{"compound": "fcc Al(100) on top of cubic ScNiBi(100)", "method": "r²SCAN+rVV10", "shortest distance across [Å]": 2.39, "interface dipole [eV]": 0.576}
{"compound": "cubic LuMg(100) on top of aragonite-type LaBO3(101)", "method": "r²SCAN+rVV10", "shortest distance across [Å]": 2.26, "interface dipole [eV]": 1.78}
{"compound": "Fm-3m Ag(100) on Pm-3m KHgF3(100)", "method": "r²SCAN+rVV10", "shortest distance across [Å]": 2.21, "interface dipole [eV]": -1.32}
{"compound": "orthorhombic NiSi(111) on top of cubic InAs(100)", "method": "r²SCAN+rVV10", "shortest distance across [Å]": 2.28, "interface dipole [eV]": 0.0513}
{"compound": "Im-3m V(100) on P21/c ZrO2(110)", "method": "r²SCAN+rVV10", "shortest distance across [Å]": 1.90, "interface dipole [eV]": 1.33}
{"compound": "fcc Ag(100) on top of tetragonal Ba3TiS5(001), lattice match 2", "method": "r²SCAN+rVV10", "shortest distance across [Å]": 2.59, "interface dipole [eV]": 0.627}
{"compound": "P42/mnm MoO2(100) on P21/c La2SiO5(10-1), fit 2", "method": "r²SCAN+rVV10", "shortest distance across [Å]": 1.92, "interface dipole [eV]": 1.30}
{"compound": "defect chalcopyrite ZnIn2Se4(001) on top of cubic Si(100), lattice match 3", "method": "r²SCAN+rVV10", "shortest distance across [Å]": 2.35, "interface dipole [eV]": 0.0755}